Calculated properties

* MgH4ZnO4, atomically thin sheet: LDA calculated widest gap in the density of states around EF 2.553 eV, calculated energy gap between occupied and unoccupied states 2.553 eV
* orthorhombic germanium monosulfide: rSCAN calculated widest gap in the density of states around EF 1.254 eV, calculated energy gap between occupied and unoccupied states 1.254 eV [observed: band gap = 1.6 eV]
* SnGe2SiO8 (space group Cmm2), neutral O vacancy (next to 1 Ge, 1 Si and 1 Sn), 24-atom cell: HSEsol calculated widest gap in the density of states around EF 2.579 eV, calculated energy gap between occupied and unoccupied states 2.579 eV
* tetragonal yttrium oxychloride (space group P4/nmm): HSE06@PBE calculated widest gap in the density of states around EF 6.705 eV, calculated energy gap between occupied and unoccupied states 6.705 eV
* indium monotelluride (InTe), zinc atom occupying an indium lattice site in a sheet, 1-in-18 replacement: LDA calculated widest gap in the density of states around EF 1.223 eV, calculated energy gap between occupied and unoccupied states 0.000 eV
* ZnRh2O4 (space group Fd-3m), neutral Rh vacancy, 56-atom cell: HSE06 calculated widest gap in the density of states around EF 1.439 eV, calculated energy gap between occupied and unoccupied states 0.678 eV, total spin magnetic moment of the cell 1 Bohr magnetons, highest spin magnetic moment among all atomic sites 0.110 Bohr magnetons [observed: undoped ZnRh2O4 (normal spinel, Fd-3m): band gap = 2.1 eV (approximate; ligand-field gap)]
* WMo3Te8 (space group P-6m2), neutral tungsten on the molybdenum site (site 2 of 2), periodic cell with 36 atoms: HSE06@PBE calculated widest gap in the density of states around EF 1.114 eV, calculated energy gap between occupied and unoccupied states 1.114 eV
* Zr2S3Se (space group P3m1), neutral vacant sulfur site (site 3 of 3), periodic cell with 54 atoms: HSE03 calculated widest gap in the density of states around EF 1.201 eV, calculated energy gap between occupied and unoccupied states 0.028 eV
* K2MgZnF6 (space group Fm-3m): HSEsol calculated widest gap in the density of states around EF 8.120 eV, calculated energy gap between occupied and unoccupied states 8.120 eV
* GeSi3O8 (space group Cmmm): optB86b-vdW calculated widest gap in the density of states around EF 3.657 eV, calculated energy gap between occupied and unoccupied states 3.657 eV
* Al3As2Sb (space group P3m1): HSE06@PBE calculated widest gap in the density of states around EF 1.038 eV, calculated energy gap between occupied and unoccupied states 1.038 eV
* Cd3ZnTe4 (space group P-43m): HSE06@PBE calculated widest gap in the density of states around EF 1.544 eV, calculated energy gap between occupied and unoccupied states 1.544 eV